the reaction Pt(CH3)(Cp)* → Pt(CH3)* + (Cp)* on Pt(111) | rev-vdW-DF2 (remark: this method puts whole depositions too far uphill; an adsorbate's ring lies on the surface, and has nearly left its metal) | reaction energy with each species adsorbed separately -0.18 eV
monoclinic hafnium oxide (space group P21/c), Al-on-Hf substitution adjacent to a W-on-Hf substitution (Al_Hf–W_Hf), charge -2, spin 3/2, about C1 symmetry, nucleus: O with 3 Hf at 2.07 to 2.12 Å, 2.8 Å from the atom with the most spin | DFT-HSE06 | p-projected spin magnetization within the atom's PAW sphere 0.021 electrons
entrance-channel complex of the gas-phase RuHCl(CO)3 + AlH3 → RuH2(CO)3 + AlH2Cl exchange reaction, 2S+1 = 1 | PBE0-D3(BJ)//ωB97X-D3(BJ) (remark: not checked against measurements) | enthalpy relative to the separated reactants at 298 K -146.7 kJ/mol
4H-silicon carbide, N-on-C substitution adjacent to a N interstitial defect (N_C–N_i), at the k site of the C sublattice, magnetization 1 μB (charge state +1) and 0 μB (charge state 0), metastable geometry in charge state 0 | HSE06 + one-dimensional multiphonon theory (remark: it has rearranged away from the named sites; the carrier changes its orbital on the way; from an extrapolated curve; such values missed their lab check badly, and real capture can be far faster) | direct multiphonon hole capture cross-section at 300 K, charge state 0 3.5e-15 cm² | direct multiphonon hole capture cross-section at 150 K, charge state 0 5e-15 cm² | direct multiphonon hole capture cross-section at 450 K, charge state 0 2.8e-15 cm² | Cp (300 K, direct multiphonon capture, defect charge q = 0 before capture) 3.2e-08 cm³/s | local Arrhenius activation energy of the cross-section for capturing a hole at charge 0, near 300 K -0.01 eV
amorphous-phase Ga2O3, O atom (bonded to 3 Ga; 2.82 Å from the defect) at an O vacancy holding one H (charge +1; as H on metal; the missing O was bonded to 3 Ga; nearest metals Ga at 1.7 Å, Ga at 1.9 Å, Ga at 2.8 Å, Ga at 2.9 Å and Ga at 3.2 Å) | LAK on r2SCAN geometries (remark: such values missed their lab check; a learned potential made the glass) | ¹⁷O NMR quadrupolar coupling parameter C_Q 3.97 MHz
isolated Ti adatom on Co(0001) under 3% biaxial tensile strain | RPBE | nearest Co neighbor distance at the minimum-energy binding site 2.27 angstrom | had at the global-minimum site (zero at the clean surface's outermost atom) 1.67 angstrom | Bader partial charge at the energetically preferred site 0.92 e | size of the adatom's Hirshfeld spin moment at its lowest-energy binding site 1.18 μ_B
gaseous Ni(Me-amd)2, Me-amd: N,N'-dimethylacetamidinate | ωB97M-V//ωB97X-D3(BJ) | ΔEST (triplet minus singlet) 24.0 kJ/mol
monolayer HfSSe on monolayer HfSe2, S-Hf-Se from the bottom, in AbC CbA stacking, registry given bottom first, anions in caps, strained to a shared lattice constant a | optB86b-vdW (remark: not checked against measurements) | electrostatic potential step Δφ across the slab (vacuum above minus below) -45.0 mV